Computed values

When N diffusion within the Σ5 symmetric tilt grain boundary with (210) boundary plane and [001] tilt axis in fcc Au is calculated with r2SCAN (remark: this method missed its lab check), the segregation energy relative to the most stable site in bulk Au (negative = favourable) is -0.59 eV.
When a 6-atom Co cluster on TiN(111), with a full layer of NH in the places of the next N (lowest form found, unreacted with the surface) is calculated with r2SCAN+rVV10 (remark: this method missed its lab check; the intact adatom is only metastable; rests on an intact structure that is metastable against reacting with the surface; an idealized termination), the cluster binding energy per atom vs. separated adatoms on the surface (positive = bound) is -0.04 eV and the energy to remove one atom from the cluster as an isolated adatom is -0.21 eV.
When Bi solute in trigonal intermetallic Ni2Al3 (space group #164) (chemical potentials bounded by the elemental phases or spontaneous vacancy formation, competing compounds not considered) is calculated with r2SCAN (remark: this method missed its lab check; this route is in doubt), the equilibrium activation energy for diffusion by the Ni vacancy mechanism, relative to its most stable site (Ni-rich limit) is 7.07 eV, the equilibrium Ea for Al-vacancy-assisted diffusion from the ground-state site, Ni-rich is 2.79 eV, the equilibrium Ea for Ni-vacancy-assisted diffusion from the ground-state site, Al-rich is 2.81 eV and the equilibrium activation energy for diffusion by the Al vacancy mechanism, relative to its most stable site (Al-rich limit) is 3.86 eV.
When the (701) surface of W (space group Im-3m) (unreconstructed, vicinal to (100)) is calculated with LDA on rescaled PBEsol geometries (remark: not checked against measurements), the surface energy σ is 4.36 J m⁻². As measured, W (Im-3m) has a mean surface energy of 2.9 J/m².